1. BrINbTe2 (space group P-1): rVV10 bulk modulus B0 23 GPa
2. LiLuPtSn (space group F-43m): DFT-LDA bulk modulus B0 120 GPa
3. LaSc2H3At6 (space group Cm): rVV10 bulk modulus B0 29 GPa
4. MoRuTaV (space group P4mm): DFT (PBEsol) bulk modulus B0 257 GPa
5. Ag2PdSn4 (space group R-3m): DFT (PBEsol) bulk modulus B0 78 GPa
6. Mo2PtRh (space group I4/mmm): MACE-MPA-0 (machine-learned potential) bulk modulus B0 283 GPa
7. GeMn2Se4 (space group I-42m): SevenNet-l3i5 (machine-learned potential) (remark: doubtful: it relaxed to a cell whose proportions differ from the given one's by over 8%) bulk modulus B0 34 GPa
8. Rh4ZnGe2 (space group P4/mmm): DFT (PBEsol) bulk modulus B0 211 GPa
9. Pb2Rb2Se4Sr (space group C2/m): PET-MAD-S 1.6 (machine-learned potential) bulk modulus B0 18 GPa
10. Ca2H4Pd (space group I4/mmm): DFT (PBEsol) bulk modulus B0 52 GPa
11. Hg2Mg2Te5Zn (space group R3m): PET-OMat-S (machine-learned potential) bulk modulus B0 35 GPa
12. Cu6ZnGe (space group P-6m2): DFT (PBEsol) bulk modulus B0 151 GPa